Calculated properties

We ran r2SCAN+U on BeV4O8 [F-43m, cubic] and found that its net magnetization is 0.0 μB/atom.
When IrHS2 [Pnnm, orthorhombic] is calculated with DFT (r2SCAN), the net magnetization is 0.0 μB/atom.